DFT results

| Formula | Space group | System | Functional | Remark | Result |
|---|---|---|---|---|---|
| bare alpha-Al2O3 (0001) | - | surface O atom (bonded to 3 Al, and to B of the adsorbate; 0.1 Å above the adsorbate-free surface's top heavy atom) beside intact adsorbed BF3, adsorbed at a surface density of 0.73 × 10¹⁴ per cm² | HSE06 ΔSCF on r²SCAN+rVV10 geometries | its lab check passed, but had no case like this; partly dissociated, with a bond stretched by over 18% | O 1s XPS peak position on a binding-energy scale zeroed at the adsorbate-free surface's vacuum level and calibrated with one measured line 537.22 eV; O 1s chemical shift referenced to the substrate's own O 1s line 1.98 eV |
| amorphous 2:1:1 indium-gallium-zinc oxide | - | O atom (bonded to 3 In at 2.05 to 2.20 Å), quenched structure 1, no defects | r2SCAN meta-GGA | such values missed their lab check; a learned potential made the glass; the sign means little, as η is near 1 | electric quadrupole coupling constant C_Q of the O-17 nucleus -3.93 MHz; ηQ 0.94 |
| germanium (100)-(2×1) surface passivated with one OH and one H per dimer, OH groups in a line on one side of the dimer row | - | reaction O-H* + Hf(NEtMe)4 → O-Hf(NEtMe)3* + HNEtMe (first ligand exchange), slab model with a 1.28 nm² lateral cell | r²SCAN+rVV10 | - | d(Hf-O) of the new bond, product 1.95 angstrom |
| Si on Mo's site in a stack of monoclinic HfO2(010) between Mo(110) electrodes with 5.6 more O per nm² | - | interface 1, electrode-side interfacial plane, coordination 9 Mo + 2 O, 9.4×10^13 cm^-2 | r2SCAN meta-GGA | one site in one model; includes another atom's leaving its site | d_min of the Si atom (bond to Mo) 2.47 angstrom; Bader partial charge of Si -0.44 e |
| H-transfer step from adsorbed CH2CHCCH to the Ru(10-15) surface, CH2CHCCH* → CHCHCCH* + H* | - | - | r²SCAN+rVV10//rev-vdW-DF2 | the same calculation in rev-vdW-DF2 missed its lab check | activation energy (Ea) relative to the adsorbed reactant state 0.50 eV; transition-state level on the energy profile, with the gas-phase reactant as zero -4.10 eV |
| a shorted capacitor of wurtzite AlN (0001) between Pt(111) electrodes | - | 16 cation planes thick, fcc Pt strained to fit the film, abrupt single-domain model | HSE06 band edges on the r²SCAN+rVV10 line-up | this method missed its lab check; an electrode reconstructed | conduction-band offset from the electrode Fermi level (P away from the interface) 3.58 eV; n-type Schottky barrier with polarisation pointing towards the interface 3.58 eV; depth of the valence-band maximum below the electrode Fermi level (P away from the interface) 2.09 eV; hole injection barrier at the electrode to which the polarization points 2.09 eV |
| hexagonal ZnO (P63mc) in which Zr substitutes for 2.08% of the Zn (dopant concentration 8.8×10²⁰ cm⁻³) | - | periodically repeated neutral dopants, lattice constants fixed at the undoped r2SCAN values, no SOC | HSE06 on r²SCAN geometries | this method missed its lab check | theoretical shift in bandgap energy from the undoped to the doped crystal (host-like band edges) -0.174 eV |
| quartz (silicon(IV) oxide) | P3_221, #154 | iron interstitial, lowest formation energy configuration for each q | DD-r²SCAN | not checked against measurements | defect relaxation volume in charge state +1 at EF = E_VBM 12.5 Å3; relaxation volume in charge state +1 with the Fermi level at the conduction band minimum 33.1 Å3 |
| the reaction 13/6 MoSi2(s) + Mo((CH3)3CN)2(N(CH3)2)2(g) → Si3N4(s) + 19/6 MoC(s) + 4/3 SiC(s) + 15/2 CH4(g) | - | - | optB88-vdW//rev-vdW-DF2 | this method missed its lab check, putting depositions too far uphill | ΔE_rxn (electronic) -10.77 eV; ΔrG at 200 °C, pi = 1 bar for every gas -14.96 eV; ΔrG at 300 °C, pi = 1 bar for every gas -15.68 eV; ΔrG at 400 °C, pi = 1 bar for every gas -16.39 eV |
| an isolated pair of neutral He and Mn atoms | - | lowest electronic state found, relative to the separate atoms | scalar-relativistic r²SCAN | not checked against measurements | interaction energy ΔE_int at 2 Å 0.659 eV; interaction energy ΔE_int at 2.2 Å 0.458 eV; interaction energy ΔE_int at 2.4 Å 0.317 eV; interaction energy ΔE_int at 2.6 Å 0.217 eV; interaction energy ΔE_int at 2.8 Å 0.146 eV; interaction energy ΔE_int at 3 Å 0.096 eV |
| gaseous SbH2Br⁺ | - | doublet, rearranged, cation of: bromodihydridoantimony | ωB97X-D3(BJ) | - | maximum Hirshfeld spin population on a single H atom 0.02; Hirshfeld spin density on Br 0.05 |
| NH-terminated TiN(111) (1 ML of NH on the sites of the next N layer) | - | Mo atom (in ClMoO2; bonded to 2 O and Cl, and to N of the surface) of the adsorbed product of the step N-H* + MoO2Cl2 → N-MoO2Cl* + HCl, adsorbed at a surface density of 1.08 × 10¹⁴ per cm² | PBEsol ΔSCF on r²SCAN+rVV10 geometries | not checked against measurements; an idealized termination; the product may have lower forms; less sure for a transition metal in a compound | ΔBE(Mo 3d5/2) vs. Mo bonded to 2 O and 2 Cl in MoO2Cl2(g) after adding Φ of the adsorbate-free surface -6.33 eV |